According to PBEsol, GaMgRuZr(110) surface (space group F-43m) (6.8 Å thick film) has a work function of 4.0 eV.